DFT results

compound, space group, case, theory, result, measured
zinc-blende gallium monophosphide, F-43m, zinc substituting for gallium, r2SCAN with HSE06 band edges, ε(-1/0) − Ev 0.06 eV; Ec − ε(-1/0) 2.21 eV, "GaP (F-43m): defect level above the valence band = 70 meV, or 0.07 eV (for Zn, acceptor, isolated, approximate)"
Ru4Al13(001), C2/m, "terminated by 2 Al, with 4 Al beneath", r2SCAN, vacuum work function 4.22 eV, -